Computed values

* zinc blende aluminium antimonide, S_Sb defect, charge state +1, free-carrier scattering neglected, defect concentration 1 × 10²⁰ cm⁻³: PBEsol (partly with r2SCAN force constants) + T-matrix and Boltzmann transport (remark: the same calculation in r2SCAN missed its lab check on dopants that give free carriers; the defect's scattering is probably a little low) mean phonon relaxation rate due to defect scattering at 0.5 THz 0.045 ns⁻¹, mean phonon relaxation rate due to defect scattering at 1 THz 0.83 ns⁻¹, mean phonon relaxation rate due to defect scattering at 1.5 THz 11 ns⁻¹, mean phonon relaxation rate due to defect scattering at 2 THz 59 ns⁻¹, mean phonon relaxation rate due to defect scattering at 3 THz 110 ns⁻¹
* monoclinic hafnium(IV) oxide (P21/c), Ni_Hf defect, defect charge -2, spin moment 2 μB, concentration 1·10²⁰ cm⁻³, neglecting scattering by free electrons and holes: r2SCAN + T-matrix and Boltzmann transport (remark: this method missed its lab check on dopants that give free carriers; the defect's scattering is probably a little low; leaves out scattering by the defect's spin or reorientation; the host's anharmonic force constants fit less well than usual) mean phonon relaxation rate due to defect scattering at 1.5 THz 4.1 ns⁻¹, mean phonon relaxation rate due to defect scattering at 2 THz 14 ns⁻¹, mean phonon relaxation rate due to defect scattering at 3 THz 58 ns⁻¹, mean phonon relaxation rate due to defect scattering at 4 THz 68 ns⁻¹, mean phonon relaxation rate due to defect scattering at 6 THz 61 ns⁻¹, mean phonon relaxation rate due to defect scattering at 8 THz 81 ns⁻¹
* zinc blende Ge0.5Si0.5 (F-43m), Co_Si defect, ordered cell, neutral defect with 1 unpaired spin, defect density 1e20 cm⁻³: PBEsol (partly with r2SCAN force constants) + T-matrix and Boltzmann transport (remark: the same calculation in r2SCAN missed its lab check; leaves out scattering by the defect's spin or reorientation; rough, as its electronic state depends on the k-points; the real, disordered material conducts heat much less well) mean phonon relaxation rate due to defect scattering at 0.5 THz 0.22 ns⁻¹, mean phonon relaxation rate due to defect scattering at 1 THz 6.0 ns⁻¹, mean phonon relaxation rate due to defect scattering at 1.5 THz 150 ns⁻¹, mean phonon relaxation rate due to defect scattering at 2 THz 120 ns⁻¹, mean phonon relaxation rate due to defect scattering at 3 THz 87 ns⁻¹, mean phonon relaxation rate due to defect scattering at 4 THz 87 ns⁻¹
* monoclinic gallium sesquioxide, Ni_Ga defect, 1×10²⁰ defects per cm³ on octahedral gallium sites, each of charge +1, ignoring scattering by free electrons and holes: PBEsol (partly with r2SCAN force constants) + T-matrix and Boltzmann transport (remark: the same calculation in r2SCAN missed its lab check on dopants that give free carriers; the defect's scattering is probably a little low; the change in the bonds probably reaches beyond the atoms calculated) mean phonon relaxation rate due to defect scattering at 1.5 THz 0.92 ns⁻¹, mean phonon relaxation rate due to defect scattering at 2 THz 3.6 ns⁻¹, mean phonon relaxation rate due to defect scattering at 3 THz 11 ns⁻¹, mean phonon relaxation rate due to defect scattering at 4 THz 36 ns⁻¹, mean phonon relaxation rate due to defect scattering at 6 THz 74 ns⁻¹
* cubic diamond (carbon), Ni_C defect, charge state +2, free-carrier scattering neglected, defect concentration 1 × 10²⁰ cm⁻³: HSE06 (partly with r2SCAN force constants) + T-matrix and Boltzmann transport (remark: the same calculation in r2SCAN missed its lab check on dopants that give free carriers; from a small supercell, whose images affect the defect strongly) mean phonon relaxation rate due to defect scattering at 4 THz 1.9 ns⁻¹, mean phonon relaxation rate due to defect scattering at 6 THz 97 ns⁻¹, mean phonon relaxation rate due to defect scattering at 8 THz 170 ns⁻¹, mean phonon relaxation rate due to defect scattering at 12 THz 43 ns⁻¹, mean phonon relaxation rate due to defect scattering at 16 THz 92 ns⁻¹, mean phonon relaxation rate due to defect scattering at 24 THz 120 ns⁻¹
* ZnInGaO4 (IGZO) (R3m), Mn_Zn defect, ordered model, q = +3, spin moment 2 μB, without phonon-carrier scattering, n_def = 1×10²⁰ cm⁻³: HSE06 (partly with r2SCAN force constants) + T-matrix and Boltzmann transport (remark: the same calculation in r2SCAN missed its lab check on dopants that give free carriers; the defect's scattering is probably a little low; leaves out scattering by the defect's spin or reorientation; the real, disordered material conducts heat much less well) mean phonon relaxation rate due to defect scattering at 0.5 THz 0.17 ns⁻¹, mean phonon relaxation rate due to defect scattering at 1 THz 4.5 ns⁻¹, mean phonon relaxation rate due to defect scattering at 1.5 THz 53 ns⁻¹, mean phonon relaxation rate due to defect scattering at 2 THz 170 ns⁻¹, mean phonon relaxation rate due to defect scattering at 3 THz 89 ns⁻¹, mean phonon relaxation rate due to defect scattering at 4 THz 130 ns⁻¹
* zinc blende carborundum, P_i defect, charge state +1, free-carrier scattering neglected, defect concentration 1 × 10²⁰ cm⁻³: r2SCAN + T-matrix and Boltzmann transport (remark: this method missed its lab check on dopants that give free carriers; the defect's scattering is probably a little low) mean phonon relaxation rate due to defect scattering at 2 THz 0.95 ns⁻¹, mean phonon relaxation rate due to defect scattering at 3 THz 7.1 ns⁻¹, mean phonon relaxation rate due to defect scattering at 4 THz 49 ns⁻¹, mean phonon relaxation rate due to defect scattering at 6 THz 290 ns⁻¹, mean phonon relaxation rate due to defect scattering at 8 THz 220 ns⁻¹, mean phonon relaxation rate due to defect scattering at 12 THz 140 ns⁻¹
* diamond-cubic germanium, Pt_i defect, N_defect = 1E+20 cm-3, zero defect charge: r2SCAN + T-matrix and Boltzmann transport (remark: this method missed its lab check) mean phonon relaxation rate due to defect scattering at 0.5 THz 0.14 ns⁻¹, mean phonon relaxation rate due to defect scattering at 1 THz 27 ns⁻¹, mean phonon relaxation rate due to defect scattering at 1.5 THz 68 ns⁻¹, mean phonon relaxation rate due to defect scattering at 2 THz 47 ns⁻¹, mean phonon relaxation rate due to defect scattering at 3 THz 86 ns⁻¹, mean phonon relaxation rate due to defect scattering at 4 THz 44 ns⁻¹
* zinc blende gallium monoarsenide (F-43m), Zr_Ga defect, charge-neutral paramagnetic centers with 1 unpaired electron, N_def = 1×10^20 cm^-3: HSE06 (partly with r2SCAN force constants) + T-matrix and Boltzmann transport (remark: the same calculation in r2SCAN missed its lab check; leaves out scattering by the defect's spin or reorientation; from a small supercell, whose images affect the defect strongly) mean phonon relaxation rate due to defect scattering at 0.5 THz 0.60 ns⁻¹, mean phonon relaxation rate due to defect scattering at 1 THz 27 ns⁻¹, mean phonon relaxation rate due to defect scattering at 1.5 THz 120 ns⁻¹, mean phonon relaxation rate due to defect scattering at 2 THz 110 ns⁻¹, mean phonon relaxation rate due to defect scattering at 3 THz 44 ns⁻¹, mean phonon relaxation rate due to defect scattering at 4 THz 4.3 ns⁻¹
* zinc-blende InAs (F-43m), Co on In's site, charge -1, 3 unpaired electrons, no free-carrier scattering, 1e20 defects/cm³: r2SCAN + T-matrix and Boltzmann transport (remark: this method missed its lab check on dopants that give free carriers; the defect's scattering is probably a little low; leaves out scattering by the defect's spin or reorientation; the host's gap nearly or wholly closes in this functional) mean phonon relaxation rate due to defect scattering at 0.5 THz 0.045 ns⁻¹, mean phonon relaxation rate due to defect scattering at 1 THz 1.3 ns⁻¹, mean phonon relaxation rate due to defect scattering at 1.5 THz 17 ns⁻¹, mean phonon relaxation rate due to defect scattering at 2 THz 59 ns⁻¹
* w-aluminium nitride, Au_i defect, charge state +1, free-carrier scattering neglected, defect concentration 1 × 10²⁰ cm⁻³: r2SCAN + T-matrix and Boltzmann transport (remark: this method missed its lab check on dopants that give free carriers; the defect's scattering is probably a little low; rough, as an atom is too loosely held to be harmonic) mean phonon relaxation rate due to defect scattering at 2 THz 21 ns⁻¹, mean phonon relaxation rate due to defect scattering at 3 THz 130 ns⁻¹, mean phonon relaxation rate due to defect scattering at 4 THz 190 ns⁻¹, mean phonon relaxation rate due to defect scattering at 6 THz 130 ns⁻¹, mean phonon relaxation rate due to defect scattering at 8 THz 160 ns⁻¹, mean phonon relaxation rate due to defect scattering at 12 THz 210 ns⁻¹
* zinc blende boron monophosphide (F-43m), H_P defect, q = +2, H relaxed off-site, no electron–phonon scattering, defect density 1e20 cm⁻³: PBEsol (partly with r2SCAN force constants) + T-matrix and Boltzmann transport (remark: the same calculation in r2SCAN missed its lab check on dopants that give free carriers; from a small supercell, whose images affect the defect strongly) mean phonon relaxation rate due to defect scattering at 1.5 THz 0.52 ns⁻¹, mean phonon relaxation rate due to defect scattering at 2 THz 1.7 ns⁻¹, mean phonon relaxation rate due to defect scattering at 3 THz 8.8 ns⁻¹, mean phonon relaxation rate due to defect scattering at 4 THz 30 ns⁻¹, mean phonon relaxation rate due to defect scattering at 6 THz 220 ns⁻¹, mean phonon relaxation rate due to defect scattering at 8 THz 200 ns⁻¹
* 3C-gallium monophosphide, Cl_P defect, charge q = 0, with off-site relaxation of Cl, n_def = 1×10²⁰ cm⁻³: HSE06 (partly with r2SCAN force constants) + T-matrix and Boltzmann transport (remark: the same calculation in r2SCAN missed its lab check; rough, as an atom is too loosely held to be harmonic) mean phonon relaxation rate due to defect scattering at 0.5 THz 0.23 ns⁻¹, mean phonon relaxation rate due to defect scattering at 1 THz 7.6 ns⁻¹, mean phonon relaxation rate due to defect scattering at 1.5 THz 210 ns⁻¹, mean phonon relaxation rate due to defect scattering at 2 THz 160 ns⁻¹, mean phonon relaxation rate due to defect scattering at 3 THz 74 ns⁻¹
* wurtzite gallium mononitride, As_i defect, charge state +3, free-carrier scattering neglected, defect concentration 1 × 10²⁰ cm⁻³: PBEsol (partly with r2SCAN force constants) + T-matrix and Boltzmann transport (remark: the same calculation in r2SCAN missed its lab check on dopants that give free carriers; the defect's scattering is probably a little low; rough, as an atom is too loosely held to be harmonic) mean phonon relaxation rate due to defect scattering at 1 THz 0.98 ns⁻¹, mean phonon relaxation rate due to defect scattering at 1.5 THz 2.1 ns⁻¹, mean phonon relaxation rate due to defect scattering at 2 THz 69 ns⁻¹, mean phonon relaxation rate due to defect scattering at 3 THz 79 ns⁻¹, mean phonon relaxation rate due to defect scattering at 4 THz 140 ns⁻¹, mean phonon relaxation rate due to defect scattering at 6 THz 140 ns⁻¹
* sphalerite zinc monoselenide, C_Zn defect, N_defect = 1E+20 cm-3, zero defect charge: HSE06 (partly with r2SCAN force constants) + T-matrix and Boltzmann transport (remark: the same calculation in r2SCAN missed its lab check; from a small supercell, whose images affect the defect strongly) mean phonon relaxation rate due to defect scattering at 0.5 THz 1.4 ns⁻¹, mean phonon relaxation rate due to defect scattering at 1 THz 79 ns⁻¹, mean phonon relaxation rate due to defect scattering at 1.5 THz 110 ns⁻¹, mean phonon relaxation rate due to defect scattering at 2 THz 46 ns⁻¹, mean phonon relaxation rate due to defect scattering at 3 THz 55 ns⁻¹
* diamond cubic elemental silicon (Fd-3m), I_Si defect, q = +2, S = 1/2, n_def = 1 × 10²⁰ cm⁻³, no scattering by free electrons or holes: PBEsol (partly with r2SCAN force constants) + T-matrix and Boltzmann transport (remark: the same calculation in r2SCAN missed its lab check on dopants that give free carriers; leaves out scattering by the defect's spin or reorientation; from a small supercell, whose images affect the defect strongly) mean phonon relaxation rate due to defect scattering at 1 THz 1.3 ns⁻¹, mean phonon relaxation rate due to defect scattering at 1.5 THz 18 ns⁻¹, mean phonon relaxation rate due to defect scattering at 2 THz 610 ns⁻¹, mean phonon relaxation rate due to defect scattering at 3 THz 120 ns⁻¹, mean phonon relaxation rate due to defect scattering at 4 THz 150 ns⁻¹, mean phonon relaxation rate due to defect scattering at 6 THz 110 ns⁻¹
* ZnTe (zinc telluride) (F-43m), vacant Te lattice site, charge state +2, free-carrier scattering neglected, defect concentration 1 × 10²⁰ cm⁻³: HSE06 (partly with r2SCAN force constants) + T-matrix and Boltzmann transport (remark: the same calculation in r2SCAN missed its lab check on dopants that give free carriers; the defect's scattering is probably a little low; a lower structure may have been missed; this charge state may not be the stable one) mean phonon relaxation rate due to defect scattering at 0.5 THz 1.2 ns⁻¹, mean phonon relaxation rate due to defect scattering at 1 THz 33 ns⁻¹, mean phonon relaxation rate due to defect scattering at 1.5 THz 100 ns⁻¹, mean phonon relaxation rate due to defect scattering at 2 THz 100 ns⁻¹
* wurtzite InN (P63mc), W on In's site, charge +3, no free-carrier scattering, 1e20 defects/cm³: PBEsol (partly with r2SCAN force constants) + T-matrix and Boltzmann transport (remark: the same calculation in r2SCAN missed its lab check on dopants that give free carriers; the defect's scattering is probably a little low; from a small supercell, whose images affect the defect strongly; the host's gap nearly or wholly closes in this functional) mean phonon relaxation rate due to defect scattering at 0.5 THz 0.031 ns⁻¹, mean phonon relaxation rate due to defect scattering at 1 THz 0.54 ns⁻¹, mean phonon relaxation rate due to defect scattering at 1.5 THz 3.3 ns⁻¹, mean phonon relaxation rate due to defect scattering at 2 THz 13 ns⁻¹, mean phonon relaxation rate due to defect scattering at 3 THz 57 ns⁻¹, mean phonon relaxation rate due to defect scattering at 4 THz 60 ns⁻¹
* wurtzite zinc monoxide, Mg_i defect, charge state +2, free-carrier scattering neglected, defect concentration 1 × 10²⁰ cm⁻³: r2SCAN + T-matrix and Boltzmann transport (remark: this method missed its lab check on dopants that give free carriers; the defect's scattering is probably a little low; rough, as an atom is too loosely held to be harmonic) mean phonon relaxation rate due to defect scattering at 1.5 THz 5.4 ns⁻¹, mean phonon relaxation rate due to defect scattering at 2 THz 20 ns⁻¹, mean phonon relaxation rate due to defect scattering at 3 THz 93 ns⁻¹, mean phonon relaxation rate due to defect scattering at 4 THz 100 ns⁻¹